formula, symmetry, system, functional, largest long-lived d-shell local moment in the paramagnetic state [μ_B], highest instantaneous on-site magnetic moment of the d electrons [μ_B]
Heusler Co2MnGa, Fm-3m, "Ir substituting for Ga, 1 in 8", PBEsol+DMFT, 3.342, 3.549